Computed values

1. monoclinic ordered Sn0.875Ge0.125 [Cm]: r2SCAN formation energy 0.04 eV/atom
2. hexagonal TiSiC2 [P6_3mc]: PET-OMat-S (machine-learned potential) formation energy -0.08 eV/atom
3. cubic Ni2AuBi [Fm-3m]: BLYP formation energy 0.19 eV/atom
4. TiTaSiGe [Pmmm]: TPSS (remark: doubtful: it includes the strain energy of another functional's geometry) formation energy -0.39 eV/atom